compound & space group & case & theory & remark & result \\
\hline
KNaZnO2 & C2/c & (001) surface, 6.7 Å film & DFT-HSE06 & - & mean distance to the nearest neighbour 2.112 Å; distance between the film's outermost nuclei 5.173 Å; shortest distance between two atoms 1.816 Å \\
PSb & P-1, triclinic & sheet, 2 layers thick & r2SCAN+D3(BJ) & - & mean distance to the nearest neighbour 2.390 Å; height between the outermost atoms 8.145 Å; mean spacing of the layers 5.423 Å \\
CrRh3 & I4/mmm, tetragonal & (100) slab, 5.6 Å thick layer & DFT-PBEsol & - & mean distance to the nearest neighbour 2.581 Å; distance between the film's outermost nuclei 3.634 Å; shortest distance between two atoms 2.580 Å \\
ordered CdS0.5Se0.5 & P3m1, trigonal & (11-20) slab, 6.3 Å thick layer & DFT-r2SCAN & - & mean distance to the nearest neighbour 2.525 Å; distance between the film's outermost nuclei 4.689 Å; shortest distance between two atoms 2.462 Å \\
LaSSeY & R3m, rhombohedral & (11-20) slab, 8.0 Å thick layer & DFT-r2SCAN & - & mean distance to the nearest neighbour 2.769 Å; distance between the film's outermost nuclei 6.362 Å; shortest distance between two atoms 2.619 Å \\
B2GdRu2 & Fddd, orthorhombic & (001) slab, 9.7 Å thick layer & DFT-PBEsol & - & mean distance to the nearest neighbour 2.150 Å; distance between the film's outermost nuclei 9.041 Å; shortest distance between two atoms 1.933 Å \\
NiYb & - & (010) film, approximately 10 Å thick, with Ag on the outermost Ni sites & DFT-PBEsol & - & mean distance to the nearest neighbour 2.655 Å; height between the outermost atoms 8.323 Å; distance from a replaced site to the nearest atom of the rest of the film 2.706 Å \\
Ba2Mg3Pt2 & C2/m, monoclinic & (110) slab, 12.0 Å thick layer & DFT-r2SCAN & - & mean distance to the nearest neighbour 2.805 Å; distance between the film's outermost nuclei 11.26 Å; shortest distance between two atoms 2.621 Å \\
CrTe4Ti2 & - & (110) film, ~7 Å thick, indexed on the ordered crystal's axes, outermost Te replaced by Se & DFT-PBEsol & - & mean distance to the nearest neighbour 2.554 Å; height between the outermost atoms 6.070 Å; distance from a replaced site to the nearest atom of the rest of the film 2.478 Å \\
As2Ge2Sr & R-3m, rhombohedral & sheet, 3 layers thick & r2SCAN+rVV10 & - & mean distance to the nearest neighbour 2.705 Å; height between the outermost atoms 23.82 Å; mean spacing of the layers 8.583 Å \\
IORb3 & P63/mmc, hexagonal & (11-20) slab, 15.4 Å thick layer & DFT-HSE06 & - & mean distance to the nearest neighbour 2.885 Å; distance between the film's outermost nuclei 15.05 Å; shortest distance between two atoms 2.612 Å \\
Ni6Ti7 & R-3m, rhombohedral & (10-11) slab, 4.1 Å thick layer & DFT-r2SCAN & - & mean distance to the nearest neighbour 2.436 Å; distance between the film's outermost nuclei 3.407 Å; shortest distance between two atoms 2.337 Å \\
double perovskite AgAuCl6Cs2 & I4/mmm, tetragonal & (100) slab, 3.6 Å thick layer & DFT-HSE06 & - & mean distance to the nearest neighbour 2.560 Å; distance between the film's outermost nuclei 3.233 Å; shortest distance between two atoms 2.297 Å \\
AsMnSe & P21/c, monoclinic & (001) slab, 10.7 Å thick layer & DFT-PBEsol & - & mean distance to the nearest neighbour 2.295 Å; distance between the film's outermost nuclei 9.020 Å; shortest distance between two atoms 2.237 Å \\
Mo2Nb3W2 & R-3m, rhombohedral & (10-11) slab, 3.8 Å thick layer & DFT-r2SCAN & - & mean distance to the nearest neighbour 2.467 Å; distance between the film's outermost nuclei 2.520 Å; shortest distance between two atoms 2.302 Å \\
HgYb & Pm-3m, cubic & (110) slab, 15.6 Å thick layer & DFT-r2SCAN & - & mean distance to the nearest neighbour 3.177 Å; distance between the film's outermost nuclei 13.09 Å; shortest distance between two atoms 3.143 Å \\
Ag8Pd & I4/mmm, tetragonal & (100) slab, 8.6 Å thick layer & DFT-r2SCAN & - & mean distance to the nearest neighbour 2.814 Å; distance between the film's outermost nuclei 7.059 Å; shortest distance between two atoms 2.803 Å \\
Nb5Se4 & I4/m, tetragonal & (001) slab, 6.8 Å thick layer & DFT-r2SCAN & - & mean distance to the nearest neighbour 2.617 Å; distance between the film's outermost nuclei 5.583 Å; shortest distance between two atoms 2.590 Å \\
Ge2SeSnTe2 & Cm, monoclinic & (010) slab, 4.2 Å thick layer & DFT-PBEsol & doubtful: the k-mesh, or the interpolation on it, may be too coarse & mean distance to the nearest neighbour 2.775 Å; distance between the film's outermost nuclei 2.482 Å; shortest distance between two atoms 2.749 Å \\
Cu2MgSrZn2 & P-3m1, trigonal & (11-20) slab, 4.3 Å thick layer & DFT-r2SCAN & - & mean distance to the nearest neighbour 2.594 Å; distance between the film's outermost nuclei 2.716 Å; shortest distance between two atoms 2.428 Å \\
HfMgSc2 & P4/mmm, tetragonal & (110) slab, 11.3 Å thick layer & DFT-r2SCAN & - & mean distance to the nearest neighbour 3.070 Å; distance between the film's outermost nuclei 9.141 Å; shortest distance between two atoms 2.937 Å \\
HfNiSi3 & Cmmm & (100) surface, 5.8 Å film & DFT-r2SCAN & - & mean distance to the nearest neighbour 2.328 Å; distance between the film's outermost nuclei 4.143 Å; shortest distance between two atoms 2.152 Å \\
CuOSc3 & Cmcm, orthorhombic & (110) slab, 6.3 Å thick layer & DFT-r2SCAN & - & mean distance to the nearest neighbour 2.257 Å; distance between the film's outermost nuclei 5.191 Å; shortest distance between two atoms 2.137 Å \\
InPu & P4/mmm, tetragonal & (110) slab, 11.0 Å thick layer & DFT-PBEsol & - & mean distance to the nearest neighbour 3.093 Å; distance between the film's outermost nuclei 8.867 Å; shortest distance between two atoms 3.049 Å \\